First-principles data

[r²SCAN] La2GeTe (P6_3/mmc, hexagonal): shear elastic modulus = 32 GPa, tensile modulus = 80 GPa